With r2SCAN+rVV10, we obtain for aluminum (100) surface, bare before adsorption, with 3.1 × 10¹⁴ N atoms/cm² adsorbed (1.27 nm² surface cell) (remark: a rebuilt layer, which a real surface needn't reach; from a provisional projection) an ICOHP_avg(N–Al) for introduced N bound to 4 Al (the highest of them more than 0.6 Å above that N) of -5.12 eV and a bond order (ICOBI) averaged over the bonds from added N to its Al neighbours (4 bonded, one or more over 0.6 Å higher than the N) of 0.59.